{"compound": "Cs2Ni2C6O15", "space_group": "P-31c, no. 163", "method": "r2SCAN+U", "density [g/cm³]": 3.11}